{"formula": "orthorhombic BaGa2Ni", "sg": "Cmcm, #63", "case": "silver on the nickel site (Ag_Ni), 1/8 substitution", "xc": "PBEsol", "energy of substitution [eV]": 0.51}
{"formula": "zinc-blende beryllium selenide", "case": "tellurium on the beryllium site (Te_Be), 1/27 substitution", "xc": "PBEsol", "remark": "doubtful", "energy of substitution [eV]": 4.88}
{"formula": "monoclinic tritin tetraoxide (Sn3O4)", "sg": "P21/c, #14", "case": "arsenic on the oxygen site (As_O) (site 1 of 2), 1/16 substitution", "xc": "rVV10", "energy of substitution [eV]": 5.16}
{"formula": "tetragonal Mn2Nb3Ru", "sg": "P4/mmm, #123", "case": "hafnium on the niobium site (Hf_Nb) (next to 8 Mn and 6 Nb), 1/12 substitution", "xc": "HSE06", "energy of substitution [eV]": -0.53}
{"formula": "TaTe2", "case": "Nb substituting for Ta in a sheet, 1 in 12", "xc": "PET-OMat-S (machine-learned potential)", "energy of substitution [eV]": -0.30}
{"formula": "tetragonal CaCuY2", "sg": "P4/mmm, #123", "case": "zinc on the copper site (Zn_Cu), 1/8 substitution", "xc": "PBEsol", "energy of substitution [eV]": -0.27}
{"formula": "2H-tungsten(IV) telluride", "case": "germanium on the tellurium site (Ge_Te), 1/16 substitution", "xc": "r²SCAN+rVV10", "energy of substitution [eV]": 1.79}
{"formula": "thortveitite-type Sc2Si2O7", "case": "Na substituting for Sc, 1 in 6", "xc": "r²SCAN+rVV10", "remark": "doubtful: it includes the strain energy of another functional's geometry", "energy of substitution [eV]": 9.66}
{"formula": "tetragonal AgC2Cs", "sg": "P42/mmc, #131", "case": "silicon on the carbon site (Si_C), 1/16 substitution", "xc": "HSE06", "remark": "doubtful: it includes the strain energy of another functional's geometry", "energy of substitution [eV]": 2.04}
{"formula": "rhombohedral BiLa3O", "sg": "R-3m, #166", "case": "fluorine on the oxygen site (F_O), 1/7 substitution", "xc": "PBEsol", "energy of substitution [eV]": 1.04}
{"formula": "MgAgCuIn", "sg": "F-43m", "case": "Ga substituting for In, 1 in 8", "xc": "r²SCAN", "remark": "doubtful", "energy of substitution [eV]": 0.00}
{"formula": "YScInAl", "sg": "P4mm", "case": "Cd substituting for In, 1 in 8", "xc": "PBEsol", "energy of substitution [eV]": 0.17}
{"formula": "tetragonal Ag3SiTe4", "sg": "I-42m, #121", "case": "aluminum on the silicon site (Al_Si), 1/5 substitution", "xc": "PET-OMAD-S (machine-learned potential)", "energy of substitution [eV]": -0.56}
{"formula": "triclinic BiO4Pd2", "sg": "P-1, #2", "case": "tin on the bismuth site (Sn_Bi), 1/4 substitution", "xc": "LDA", "remark": "doubtful: it includes the strain energy of another functional's geometry", "energy of substitution [eV]": -0.01}
{"formula": "rhombohedral GST-124 (GeSb2Te4)", "sg": "R3m, #160", "case": "zinc on the germanium site (Zn_Ge), 1/4 substitution", "xc": "rVV10", "energy of substitution [eV]": -0.30}
{"formula": "monoclinic ordered Cd0.75Zn0.25S0.75Se0.25", "sg": "Cm, #8", "case": "gallium on the zinc site (Ga_Zn), 1/4 substitution", "xc": "SevenNet-l3i5 (machine-learned potential)", "energy of substitution [eV]": 0.27}